DFT results

According to r2SCAN+SOC, RhIrTi$_{4}$ [No. 123] (remark: doubtful: it includes the strain energy of another functional's geometry) has a ΔE$_{f}$ of -0.7 eV/atom. According to HSE06, CsBrClF [P63mc] has a ΔE$_{f}$ of -1.5 eV/atom. At the PET-OMAD-S+D3(BJ) (machine-learned potential) level, Zr$_{3}$Hf$_{3}$S$_{2}$Se$_{10}$ [No. 8] shows a ΔE$_{f}$ of -1.4 eV/atom. According to PET-OMat-S (machine-learned potential), Sn$_{3}$InIr$_{2}$Ca$_{2}$ [No. 8] has a ΔE$_{f}$ of -0.6 eV/atom. At the PBEsol level, Sn$_{5}$GeSi$_{5}$C [No. 8] shows a ΔE$_{f}$ of 0.3 eV/atom. At the rev-vdW-DF2 level, Mg4YPt5 [P4/mmm] (remark: doubtful: it includes the strain energy of another functional's geometry) shows a ΔE$_{f}$ of -0.8 eV/atom. At the r2SCAN level, NbNi4P2 [P42/mnm] shows a ΔE$_{f}$ of -0.7 eV/atom. According to r2SCAN, VNbC [No. 12] has a ΔE$_{f}$ of -0.5 eV/atom. At the HSE06 level, AlGaLa$_{2}$Si$_{4}$ [No. 38] shows a ΔE$_{f}$ of -0.5 eV/atom. At the TPSS level, β-Y$_{2}$NCl$_{3}$ (remark: doubtful: it includes the strain energy of another functional's geometry) shows a ΔE$_{f}$ of -2.2 eV/atom. According to AM05, SnGa$_{2}$Y$_{3}$Ge [No. 8] (remark: doubtful: it includes the strain energy of another functional's geometry) has a ΔE$_{f}$ of -0.8 eV/atom. At the PBEsol level, Al$_{3}$Co$_{3}$Ru$_{3}$Zr$_{2}$Hf [No. 44] shows a ΔE$_{f}$ of -0.6 eV/atom.